First-principles data

gas-phase ion-pair formation e⁻ + Si(vinyl)4 → Si(vinyl)3⁺ + C2H3⁻ + e⁻
functional: r2SCAN-D4//ωB97X-D3(BJ)
remark: not checked against measurements
thermodynamic energy threshold E_thr at 0 K: 9.39 eV

the gas-phase dissociative ionization e⁻ + Si(NMe2)(OMe)2 → Si(NMe2)(OMe)⁺ + OCH3 + 2 e⁻
functional: ωB97M-V//ωB97X-D3(BJ)
remark: not checked against measurements
thermodynamic energy threshold E_thr at 0 K: 10.69 eV

polar dissociation of an isolated BH(OH2) molecule to BH⁻ and H2O⁺ by electron impact
functional: B2GP-PLYP-D3(BJ)//ωB97X-D3(BJ)
remark: not checked against measurements; a structure keeps a stray imaginary mode; the neutral has a lower form
thermodynamic energy threshold E_thr at 0 K: 12.63 eV

gas-phase dissociative electron attachment e⁻ + SiH2(NEt2) → SiH2⁻ + NEt2
functional: CCSD(T)//ωB97X-D3(BJ)
remark: not checked against measurements
thermodynamic energy threshold E_thr at 0 K: 1.86 eV

the gas-phase dissociative electron attachment e⁻ + ZnMeCl → ZnMe⁻ + Cl
functional: ωB97M-V//ωB97X-D3(BJ)
remark: not checked against measurements
thermodynamic energy threshold E_thr at 0 K: 3.89 eV

the gas-phase ion-pair formation e⁻ + GeCl2(NMe2) → GeCl2⁻ + NMe2⁺ + e⁻
functional: ωB97M-V//ωB97X-D3(BJ)
remark: not checked against measurements; a ground state's spin is unsure; the ion is taken intact, though it has a lower isomer
thermodynamic energy threshold E_thr at 0 K: 8.55 eV

gas-phase dissociative ionization e⁻ + S(OH)(OiPr) → S(OiPr) + OH⁺ + 2 e⁻
functional: CCSD(T)//ωB97X-D3(BJ)
remark: not checked against measurements
thermodynamic energy threshold E_thr at 0 K: 16.00 eV

gas-phase dissociative ionization e⁻ + BMe2(OAc) → BMe(OAc)⁺ + CH3 + 2 e⁻
functional: B2GP-PLYP-D3(BJ)//ωB97X-D3(BJ)
remark: not checked against measurements
thermodynamic energy threshold E_thr at 0 K: 9.91 eV

the gas-phase dissociative ionization e⁻ + Ir(hfac)(C2H4) → Ir(hfac)⁺ + C2H4 + 2 e⁻, hfac: hexafluoroacetylacetonato
functional: ωB97M-V//ωB97X-D3(BJ)
remark: not checked against measurements
thermodynamic energy threshold E_thr at 0 K: 10.27 eV

gas-phase DEA reaction NOI + e⁻ → NI + O⁻
functional: PBE0-D3(BJ)//ωB97X-D3(BJ)
remark: not checked against measurements
thermodynamic energy threshold E_thr at 0 K: 4.06 eV

the gas-phase dissociative electron attachment e⁻ + CF3CN → CF3⁻ + CN, parent molecule: trifluoroacetonitrile
functional: B2GP-PLYP-D3(BJ)//ωB97X-D3(BJ)
remark: not checked against measurements
thermodynamic energy threshold E_thr at 0 K: 3.26 eV

e + CF3CH2CH3 → C2H5 + CF3+ + 2e (dissociative ionization, gas phase), parent molecule: 1,1,1-trifluoropropane
functional: r2SCAN-D4//ωB97X-D3(BJ)
thermodynamic energy threshold E_thr at 0 K: 13.05 eV